Calculated properties

- V3S2 (space group I4/mmm): rVV10 cell volume per atom 15.2 Å3/atom
- InGa6AlP8 (space group P1), neutral missing Ga atom (VGa) (site 4 of 6), supercell of 32 atoms: r2SCAN mean outward NN displacement Δr around the defect 0.077 Å, greatest distance moved by any host atom 0.602 Å
- Au4Ag5 (100) surface (space group I4/mmm), 8.6 Å thick film: PBEsol mean density of states in a window of roughly ±0.2 eV centred on EF 0.311 states/eV per atom
- Ba3MnN3 (0001) surface (space group P6_3/m), 5.4 Å thick film: PBEsol work function Φ 2.22 eV